First-principles data

Q: What does transition-state theory on HSE06-D3(BJ)//r²SCAN+rVV10 give for the reaction HfCl4 → HfCl3* + Cl* at a full inhibitor layer of pinacolborane (bound by HBpin + H* → BC6H12O2* + H2; 3.3 per nm²), less one molecule per cell, on amorphous HfO2 with 6.7 OH per nm² (1.19 nm² cell, gas at 10 Pa) (remark: not checked against measurements; from a constrained structure, not a true saddle; one patch of a glass that a learned potential made; the top may be a constrained point on the way into the layer; with estimated vibrations)?
A: The log10 of the rate constant of the reaction from the adsorbed state in s⁻¹ (250 °C) is 12.2.